1. CH2N on Mo(111): rev-vdW-DF2 (remark: this method missed its lab check) formation energy w.r.t. CH4(g) + NH3(g) + H2(g) 0.25 eV
2. CHCH(C)O on Ir(211): r2SCAN+rVV10//rev-vdW-DF2 (remark: the same calculation in rev-vdW-DF2 missed its lab check) formation energy w.r.t. CH4(g) + H2O(g) + H2(g) 3.66 eV
3. cyclo[CH2CH2CH2CHCHCH] surface species on rhodium (211): optB88-vdW//rev-vdW-DF2 (remark: the same calculation in rev-vdW-DF2 missed its lab check) ΔEf [CH4(g)/H2(g) reference] 3.38 eV
4. N-vacancy defect near the interface between Si4O5N2 and Si(001), 3.7 Å from interface 2 on the amorphous Si4O5N2 side, bonded to 3 Si atoms, EF at the valence-band top of Si, relative to molecular N2: r2SCAN (remark: one site in one model; the defect moves or rebonds away from this site; not checked against measurements) E_f (q = +1) 3.56 eV
5. fluorine substituting for oxygen in amorphous gallium zinc oxide with Ga:Zn = 1:5, fourfold O site in the pristine host with Ga at 1.82 Å and Zn at 1.94, 2.07 and 2.11 Å, EF = EC, ½F2 and ½O2 as references: HISS (remark: a learned potential made the glass; not checked against measurements; one site in one model) E_f (q = +1) -0.23 eV
6. ring-C6 adsorbed on Ni-terminated δ-Ni2Si(100) (axes b < a < c), ring-C6: a ring of bare carbon atoms: optB88-vdW//rev-vdW-DF2 (remark: the same calculation in rev-vdW-DF2 missed its lab check) ΔEf [CH4(g)/H2(g) reference] 12.94 eV
7. interstitial fluorine in amorphous indium gallium zinc oxide (In:Ga:Zn = 1:3:2), fluoride when the charge is -1, with F bonds of 2.12 Å to In, 2.35 Å to Zn and 2.39 Å to a second In, Fermi level at the CB minimum, μ_F taken from ½F2: HSE06 (relaxed in HSE06) (remark: a learned potential made the glass; not checked against measurements; one site in one model) E_f (q = -1) -3.45 eV
8. CH2CCH on W(110): optB88-vdW//rev-vdW-DF2 (remark: the same calculation in rev-vdW-DF2 missed its lab check) ΔEf [CH4(g)/H2(g) reference] 1.37 eV
9. CH2CHCH2 on Si-terminated NiSi2(111): RPBE//rev-vdW-DF2 (remark: the same calculation in rev-vdW-DF2 missed its lab check) ΔEf [CH4(g)/H2(g) reference] 3.16 eV
10. self-trapped holes (a peroxide at charge +2) in amorphous In-Zn oxide (In:Zn = 1:5), on atoms within a few Å of an O site at the top of the valence band, originally bonded to Zn at 1.90 Å, Zn at 1.98 Å, Zn at 1.98 Å, Zn at 2.18 Å, Zn at 2.29 Å, Fermi level at the conduction band minimum, against the perfect film: HSE06 (relaxed in HSE06) (remark: a learned potential made the glass; not checked against measurements, and a related check on crystals missed; one site in one model) E_f (q = +2) 2.73 eV
11. cyclo[C(CH2CH3)(SiCl)CHCHCHCH] adsorbed on Si-terminated CoSi2(111): optB88-vdW//rev-vdW-DF2 (remark: the same calculation in rev-vdW-DF2 missed its lab check) formation energy ΔEf with respect to gaseous CH4, SiH4, HCl and H2 5.05 eV
12. CCO on Co(0001): RPBE//rev-vdW-DF2 (remark: the same calculation in rev-vdW-DF2 missed its lab check) formation energy w.r.t. CH4(g) + H2O(g) + H2(g) 3.65 eV
13. CH3CH2CH2CH2 on Ru(10-15): optB88-vdW//rev-vdW-DF2 (remark: the same calculation in rev-vdW-DF2 missed its lab check) ΔEf [CH4(g)/H2(g) reference] 1.51 eV
14. nitrogen substituting for oxygen in amorphous indium gallium oxide with In:Ga = 1:1, O site, pre-defect bonds 1.88/1.90 Å to Ga and 2.18 Å to In, EF = EC, vs. ½N2 and ½O2: HSE06 (remark: a learned potential made the glass; not checked against measurements, and a related check on crystals missed; a single hole may be bound too weakly; one site in one model; may include the glass's own relaxation) E_f (q = 0) 4.59 eV
15. AlH(CH3) on Al/Ni-terminated NiAl(110) in the presence of preadsorbed chlorine (7.5 × 10¹⁴ atoms/cm²), surface cell area 0.94 nm²: optB88-vdW//rev-vdW-DF2 (remark: the same calculation in rev-vdW-DF2 missed its lab check on clean surfaces) formation energy referenced to solid aluminum and CH4 gas -1.01 eV, change in adsorption energy relative to the clean surface (positive = weaker binding) -0.47 eV
16. Si-terminated PtSi(011) slab (axes b < a < c) carrying adsorbed Pt(CH3): rev-vdW-DF2 (remark: this method missed its lab check) formation energy referenced to solid Pt and gas-phase CH4 and H2 0.47 eV
17. Cl on O's site in amorphous In-Zn oxide (In:Zn = 2:1), at an O site originally bonded to In at 2.05 Å, In at 2.10 Å, In at 2.20 Å, In at 2.34 Å, Fermi level at the conduction band minimum, against ½Cl2 and ½O2: HISS (remark: a learned potential made the glass; not checked against measurements; one site in one model; includes a lasting rearrangement of the glass) E_f (q = +1) 1.24 eV, E_f (q = -1) 4.11 eV
18. NH adsorbed on Al/Rh-terminated RhAl(110): RPBE//rev-vdW-DF2 (remark: the same calculation in rev-vdW-DF2 missed its lab check) ΔEf [NH3(g)/H2(g) reference] 0.25 eV
19. V_O + 2H defect complex in low-density amorphous InGaZnO4 (5.24 g cm⁻³), site-averaged, EF at the CBM, relative to ½O2 and ½H2: HSE06 (relaxed in HSE06) (remark: a learned potential made the glass; not checked against measurements) E_f (q = +2) 3.17 eV, E_f (q = 0) 3.79 eV
20. molecule of O2 occupying an interstice in an amorphous oxide of In and Ga in the atomic ratio 2:1, at a site beside a void where it rests at charge 0 as a triplet O2 molecule, with O bonded to In at 2.40 Å, and O bonded to In at 2.63 Å, Fermi level at the conduction band minimum, against O2 gas: DD-PBE0 (remark: a learned potential made the glass; not checked against measurements, and a related check on crystals missed; without dispersion; one site in one model) E_f (q = 0) 1.52 eV, E_f (q = -1) -0.16 eV, E_f (q = -2) -0.73 eV
21. CHCHCH adsorbed on the Al/Co-terminated CoAl(110) surface: optB88-vdW//rev-vdW-DF2 (remark: the same calculation in rev-vdW-DF2 missed its lab check) ΔEf [CH4(g)/H2(g) reference] 3.20 eV
22. interstitial O in amorphous In-Ga oxide (In:Ga = 1:5), at a site where it rests at charge 0 as a peroxide ion, with O bonded to Ga at 1.89 Å, In at 2.19 Å, and O bonded to Ga at 1.92 Å, Ga at 1.99 Å, Fermi level at the conduction band minimum, against ½O2: r2SCAN (remark: a learned potential made the glass; not checked against measurements, and a related check on crystals missed; a single hole may be bound too weakly; one site in one model; a lower form of another sort isn't counted) E_f (q = -1) -0.10 eV
23. SiN(C(CH3)(NCH(CH3)2))(CH(CH3)2) adsorbed on Co/Si-terminated CoSi(100): r2SCAN+rVV10//rev-vdW-DF2 (remark: the same calculation in rev-vdW-DF2 missed its lab check; the slab's lower magnetic state isn't used) formation energy ΔEf with respect to gaseous CH4, NH3, SiH4 and H2 5.54 eV
24. N on O's site in amorphous In-Ga-Zn oxide (In:Ga:Zn = 1:2:1), at an O site originally bonded to Ga at 1.85 Å, Zn at 1.94 Å, In at 2.27 Å, Fermi level at the conduction band minimum, against ½N2 and ½O2: DD-PBE0 (remark: a learned potential made the glass; not checked against measurements, and a related check on crystals missed; one site in one model) E_f (q = +1) 6.45 eV, E_f (q = -1) 3.39 eV